Ir substituting for Hf in monoclinic HfO2 (#14) (net spin moment: 1 μB for charge 0, 0 μB for charge -1) was studied in r2SCAN (remark: such values missed their lab check), where its relaxation energy in charge state 0, from the equilibrium geometry of charge state -1 equals 0.80 eV, its mean number of phonons emitted (Huang–Rhys factor) on relaxing in charge state 0 from the charge -1 geometry equals 19, its effective vibrational quantum ħΩ at charge 0 along the generalized coordinate Q between charge states 0 and -1 equals 34 meV, its relaxation energy in charge state -1, from the equilibrium geometry of charge state 0 equals 0.84 eV, its mean number of phonons emitted (Huang–Rhys factor) on relaxing in charge state -1 from the charge 0 geometry equals 20 and its effective vibrational quantum ħΩ at charge -1 along the generalized coordinate Q between charge states 0 and -1 equals 34 meV.